crystal & symmetry & case & method & remark & result \\
\hline
β-gallium oxide & C2/m & N interstitial (Nᵢ), net spin 1 μB at charge 0 and 0 μB at charge -1, in a metastable form at charge 0 & r²SCAN + one-dimensional multiphonon theory with HSE06 coupling & the carrier changes its orbital on the way; the host also self-traps holes; from an extrapolated curve; other routes probably dominate; near or past the s-wave limit, so it only shows fast capture; such values missed their lab check badly, and real capture can be far faster & σp (direct multiphonon, 300 K, q = -1) 3.4e-14 cm² \\
diamond cubic Si & Fd-3m & N on Si's site next to a vacancy of Si, net spin 1 μB at charge 0 and 0 μB at charge -1 & HSE06 + one-dimensional multiphonon theory & the spin is unsure; such values missed their lab check badly, and real capture can be far faster & direct nonradiative multiphonon electron capture cross section at T = 300 K, initial charge state 0 1.9e-14 cm²; direct nonradiative multiphonon electron capture cross section at T = 150 K, initial charge state 0 1.2e-14 cm²; direct nonradiative multiphonon electron capture cross section at T = 450 K, initial charge state 0 2.5e-14 cm²; direct multiphonon electron capture coefficient at 300 K for the defect in charge state 0 3.9e-07 cm³/s; activation energy of the electron capture cross-section near 300 K, charge state 0 0.02 eV \\
baddeleyite-type HfO$_2$ & - & technetium dopant on a hafnium site, μ$_{tot}$(q = +2) = 1 μB, μ$_{tot}$(q = +1) = 2 μB & DD-r²SCAN + one-dimensional multiphonon theory with HSE06 coupling & the host also self-traps holes; such values missed their lab check badly, and real capture can be far faster & σp (direct multiphonon, 300 K, q = +1) 6.8e-19 cm² \\
aluminum nitride & - & C interstitial (Cᵢ), net spin 1 μB at charge +1 and 2 μB at charge 0 & DD-r²SCAN + one-dimensional multiphonon theory with HSE06 coupling & the spin is unsure; from an extrapolated curve; depends on where the coupling is taken; such values missed their lab check badly, and real capture can be far faster & σp (direct multiphonon, 300 K, q = 0) 2.2e-23 cm² \\
gallium nitride & - & W interstitial (Wᵢ), net spin 0 μB at charge +4 and 1 μB at charge +3, in a metastable form at charge +4 & DD-r²SCAN + one-dimensional multiphonon theory with HSE06 coupling & the repulsion is overstated; depends on where the coupling is taken; such values missed their lab check badly, and real capture can be far faster & σp (direct multiphonon, 300 K, q = +3) 1.6e-22 cm² \\
4H-silicon carbide & - & silicon–carbon divacancy (V_Si–V_C), on the hexagonal site of Si and the quasi-cubic site of C, net spin 2 μB at charge 0 and 1 μB at charge -1, in a metastable form at charge -1 & HSE06 + one-dimensional multiphonon theory & the spin is unsure; other routes probably dominate; such values missed their lab check badly, and real capture can be far faster & σp (direct multiphonon, 300 K, q = -1) 2.4e-24 cm²; σp (direct multiphonon, 150 K, q = -1) 2e-24 cm²; σp (direct multiphonon, 450 K, q = -1) 6.6e-24 cm²; nonradiative hole capture coefficient at 300 K, direct multiphonon emission, for a centre initially in charge state -1 2.2e-17 cm³/s; activation energy of the hole capture cross section near 300 K for charge state -1 0.04 eV \\
α-alumina & - & substitutional Hf impurity at the Al site (Hf_Al), net spin 0 μB at charge +1 and 1 μB at charge 0 & r²SCAN + one-dimensional multiphonon theory with HSE06 coupling & from an extrapolated curve; such values missed their lab check badly, and real capture can be far faster & direct nonradiative multiphonon electron capture cross section at T = 300 K, initial charge state +1 7.2e-14 cm² \\
zinc blende Si₀.₅Ge₀.₅ & F4̄3m & substitutional Mn impurity at the Si site (Mn_Si), an ordered alloy, net spin 2 μB at charge +1 and 3 μB at charge 0 & HSE06 + one-dimensional multiphonon theory & may be a broken-symmetry spin state; the carrier changes its orbital on the way; such values missed their lab check badly, and real capture can be far faster & σp (direct multiphonon, 300 K, q = 0) 2.9e-15 cm²; σp (direct multiphonon, 150 K, q = 0) 5.4e-15 cm²; σp (direct multiphonon, 450 K, q = 0) 1.9e-15 cm²; nonradiative hole capture coefficient at 300 K, direct multiphonon emission, for a centre initially in charge state 0 4.9e-08 cm³/s; activation energy of the hole capture cross section near 300 K for charge state 0 -0.02 eV \\
ordered Hf₀.₅Zr₀.₅O₂ & Pc & substitutional Mg impurity at the Hf site (Mg_Hf), net spin 1 μB at charge +1 and 0 μB at charge 0, in a metastable form at charge 0 & HSE06 + one-dimensional multiphonon theory & the same atoms are lower as another defect; the host also self-traps holes; from an extrapolated curve; such values missed their lab check badly, and real capture can be far faster & σp (direct multiphonon, 300 K, q = 0) 1.8e-15 cm²; σp (direct multiphonon, 150 K, q = 0) 1.9e-15 cm²; σp (direct multiphonon, 450 K, q = 0) 1.9e-15 cm²; nonradiative hole capture coefficient at 300 K, direct multiphonon emission, for a centre initially in charge state 0 1.4e-08 cm³/s; activation energy of the hole capture cross section near 300 K for charge state 0 0.00 eV \\
IGZO & P2/m & oxygen–gallium divacancy (V_O–V_Ga), with its cations ordered, on the O site with 2 Ga + 2 Zn neighbours at a mean 2.03 Å, net spin 1 μB at charge +2 and 2 μB at charge +1, in a metastable form at charge +1 & HSE06 + one-dimensional multiphonon theory & one charge is never the lowest (negative U); one charge would lose its carrier to a band; from an extrapolated curve; other routes probably dominate; such values missed their lab check badly, and real capture can be far faster & direct nonradiative multiphonon electron capture cross section at T = 300 K, initial charge state +2 1.1e-16 cm²; direct nonradiative multiphonon electron capture cross section at T = 150 K, initial charge state +2 3.6e-20 cm²; direct nonradiative multiphonon electron capture cross section at T = 450 K, initial charge state +2 1.9e-15 cm²; direct multiphonon electron capture coefficient at 300 K for the defect in charge state +2 2.5e-09 cm³/s; activation energy of the electron capture cross-section near 300 K, charge state +2 0.22 eV \\
β-Si3N4 & P63/m & Ir on Si's site, net spin 1 μB at charge 0 and 2 μB at charge -1 & HISS + one-dimensional multiphonon theory with HSE06 coupling & the spin is unsure; from an extrapolated curve; other routes probably dominate; such values missed their lab check badly, and real capture can be far faster & σp (direct multiphonon, 300 K, q = -1) 3e-24 cm² \\
α-quartz SiO2 & P3221 & Mg on Si's site next to interstitial H, net spin 0 μB at charge +1 and 1 μB at charge 0, in a metastable form at charge 0 & HISS + one-dimensional multiphonon theory with HSE06 coupling & it has rearranged away from the named sites; a lower electronic state was found; one vibration describes it poorly; from an extrapolated curve; other routes probably dominate; such values missed their lab check badly, and real capture can be far faster & direct nonradiative multiphonon electron capture cross section at T = 300 K, initial charge state +1 2.9e-15 cm² \\
monoclinic ZrO2 & P21/c & interstitial F, net spin 1 μB at charge 0 and 0 μB at charge -1, in a metastable form at charge 0 & r²SCAN + one-dimensional multiphonon theory with HSE06 coupling & such values missed their lab check badly, and real capture can be far faster & direct nonradiative multiphonon electron capture cross section at T = 300 K, initial charge state 0 6.4e-23 cm² \\